crystal, space group, system, method, remark, result
FeCo2Ni5, Cmmm, -, DFT-r2SCAN, -, ΔEf -0.04 eV per atom
Al3Ga3N5P, P1, -, DFT-HSE06, -, cell volume per atom 12.2 A^3/atom
bct Sn, I4/mmm, "(001) surface, 11.8 Å film", DFT-PBEsol, doubtful, DOS within ~0.2 eV of EF 0.618 states/eV per atom
Pb2CdSnTe4, R3m, "(11-20) surface, 8.9 Å film", DFT-r2SCAN, -, surface formation energy 0.19 J/m2
MnPdTe4, -, "(010)-oriented film, ~8 Å slab cut parallel to {11-20} of the hexagonal parent structure, with Ni occupying the outermost Mn sites", DFT-r2SCAN, -, magnetization M 0.26 μB/atom
KAu3Sn3(100) surface, Pmmn, 4.7 Å thick film, HSE12s, doubtful: the gap is so narrow that the bands may be crossed or inverted, calculated E_gap 0.10 eV
ordered Sr0.25Ca0.75Zn2, P3m1, "neutral zinc monovacancy (site 1 of 4), 36-atom supercell", r2SCAN+SOC, -, DOS within ~0.4 eV of EF 0.467 states/eV per atom
ordered InP0.5Sb0.5(110) surface, I-42d, 8.8 Å thick film, DFT-PBEsol, -, calculated lowest direct band-gap energy E_dir 1.023 eV
TiTaRu6, P4/mmm, "neutral ruthenium monovacancy (next to 8 Ru, 2 Ta and 2 Ti), 32-atom supercell, referenced to the pure elements", PET-OMat-S (machine-learned potential), -, formation energy 1.86 eV
Mg2Au3Ag3, Immm, "mercury atom occupying a gold lattice site (14-fold site), 1-in-12 replacement", BEEF-vdW, doubtful: it includes the strain energy of another functional's geometry, substitution energy 0.83 eV
CrPt6Cu, Fm-3m, "neutral copper monovacancy, 32-atom supercell", PBEsol+SOC, doubtful, net spin magnetisation per cell 8.639 μ_B
CaY2Cu2Al7, R-3m, -, HISS, -, DOS within ~0.4 eV of EF 0.290 states/eV per atom
FeTeSe, P2/m, "neutral selenium monovacancy, 24-atom supercell", DFT-r2SCAN, "doubtful: the moment doesn't fit the electron count, so bands are partly filled on this k-mesh", net spin magnetisation per cell 4.103 μ_B; largest atomic spin magnetic moment 2.492 μ_B
SrPt2ZnGe, I-4m2, -, PET-OMAD-S (machine-learned potential), -, "C44 30.64 GPa; Hill-averaged Poisson ratio 0.404; speed of sound (longitudinal, polycrystalline) 3.581 km/s; transverse wave speed cT in a polycrystalline solid 1.440 km/s; elastic-constant Debye temperature TD 180.2 K"
BiInSb6Te12, P1, "Sn substituting for Sb (site 4 of 6), 1 in 12", HSE06+D3(BJ), doubtful: it includes the strain energy of another functional's geometry, substitution energy -0.21 eV
InAl3P2Sb2, P3m1, "(11-20) surface, 8.3 Å film", DFT-PBEsol, -, calculated lowest direct band-gap energy E_dir 1.258 eV